Ag2CuSnTe4 (Fmm2) | PET-OMat-S (machine-learned potential) | volume 31.6 Å³/atom
Mn2NbTe4 (C2/m) | PBEsol | net magnetic moment 0.96 μB/atom
CsRb3P2Br10 (Pmm2) | r2SCAN | formation energy -1.31 eV/atom
ReCo3 (P63/mmc) | LDA (remark: doubtful: it includes the strain energy of another functional's geometry) | formation energy -0.12 eV/atom
BaMgAg2Nb2O8 (P-3) | SevenNet-0 (machine-learned potential) | shear modulus (Hill average) 13.15 GPa | Young's modulus (Hill average) 37.20 GPa | elastic constant C11 102.8 GPa | elastic constant C12 81.08 GPa | elastic constant C13 47.66 GPa | elastic constant C33 98.81 GPa
Mn2FeZnC (P4/mmm) | PBEsol+DMFT | largest lasting moment of a d shell in the paramagnet 1.937 μB | largest instantaneous moment of a d shell 2.607 μB
Sc2YAlN4 (Cm) | HSE06 | energy relative to the P4mm order -40.32 meV/atom
Fe4TiSi3 (P4/mmm), +2% biaxial strain in the (001) plane, other dimensions held | AM05 | density of states within about 0.2 eV of the Fermi level 0.285 states/eV per atom
Co2WSi3 (P-4m2), +1.6% biaxial strain in the (001) plane, other dimensions held | PET-OMat-S (machine-learned potential) | energy relative to the unstrained cell 9.100 meV/atom | mean in-plane stress, positive in tension 6.359 GPa
KTlO (C2/m) | PBEsol | static dielectric constant 10.2
Li4In2Al2Se3S5 (P1), +0.5% biaxial strain in the (100) plane | PET-OMAD-S (machine-learned potential) | volume 22.3 Å³/atom
LiLa2FeO6 (R-3), +0.75% uniaxial strain along [0001] | HSE06 (remark: not the ground state) | hole mass (harmonic mean over directions) 1.628 m_e | largest spin moment on one atom 2.715 μB | energy relative to the unstrained cell 0.432 meV/atom | uniaxial stress, positive in tension 1.649 GPa
C30H36Br2N2O4 (P-1), at 1 GPa | optB88-vdW | mean electron effective mass 3.19 m_e
h-WO3 (P6/mmm), +2.25% shear strain between [1-100] and [0001] | SOGGA | mean electron effective mass 0.24 m_e; vs measured: unstrained WO3 (P21/c): electron mass 0.9 m_e (298 K, approximate value)
RbLi2CrO4 (I-42m), spins ferromagnetic | PBEsol | lattice constant a 5.363 Å | lattice constant c 7.229 Å | density 3.440 g/cm³ | mean distance to the nearest neighbour 1.928 Å
Y2Zr2Rh3 (R-3m) | MACE-MPA-0 (machine-learned potential) | elastic constant C44 43.26 GPa | Poisson's ratio (Hill average) 0.356 | longitudinal speed of sound in a polycrystal 4.304 km/s | transverse speed of sound in a polycrystal 2.037 km/s | elastic Debye temperature 245.6 K
OsIn2 (Fddd) | PBEsol | mean distance to the nearest neighbour 2.786 Å | lattice constant a 5.162 Å | lattice constant b 8.840 Å | lattice constant c 9.497 Å | mean distance from the In site to its 10 nearest neighbours 2.903 Å
CoPdB2 (Pmc21) | PBEsol | elastic Debye temperature 520.5 K
Mn6CoAl (P4/mmm) | PBEsol (remark: doubtful) | formation energy -0.05 eV/atom
RbInBiH (P3m1) | SG4 | volume 30.3 Å³/atom
TiRhCu2 (I4/mmm), -3% uniaxial strain along [100] | PBEsol | density of states within about 0.2 eV of the Fermi level 0.403 states/eV per atom | mean Fermi velocity 3.880 10⁵ m/s | energy relative to the unstrained cell 4.333 meV/atom | uniaxial stress, positive in tension -3.444 GPa
Au3Ni4Si (P4/mmm), at 9 GPa | r2SCAN | lattice constant a 2.770 Å | lattice constant c 13.12 Å | density 14.07 g/cm³ | mean distance to the nearest neighbour 2.504 Å
WTeO6 (P3) | r2SCAN | formation energy -1.65 eV/atom
K4Pt2Te3Se (Cm) | TASK | hole mass (harmonic mean over directions) 1.574 m_e
VTe3 (P21/m) | PBEsol+DMFT | calculated band gap 0.00 eV
V3Cr4 (R-3), at 5 GPa | r2SCAN | change in volume -1.931 %
C2H8AtN (C2/m) | HSE06+D3 | mean electron effective mass 0.66 m_e
Cu7Tl (Fm-3m) | PET-OMAD-S (machine-learned potential) | lowest optical phonon at the zone centre (negative if imaginary) 76.15 cm⁻¹
Ni2GeO4 (Fd-3m) | DD-r2SCANH | onset of strong absorption (10 per μm) 4.277 eV | reflectance at 589 nm 11.75 % | refractive index at 589 nm 2.043 | extinction coefficient at 589 nm 0.000 | refractive index at 193 nm 2.611 | extinction coefficient at 193 nm 0.610
Y3Ge7 (Cmmm) | PBEsol | formation energy -0.62 eV/atom
SO3 (P-421c) | SOGGA11 | onset of strong absorption (10 per μm) 6.671 eV | reflectance at 589 nm 6.795 % | refractive index at 589 nm 1.705 | extinction coefficient at 589 nm 0.000 | refractive index at 193 nm 2.232 | extinction coefficient at 193 nm 0.053
Ag2HfS2Se (C2/m) | r2SCAN (remark: doubtful: it includes the strain energy of another functional's geometry) | formation energy -0.87 eV/atom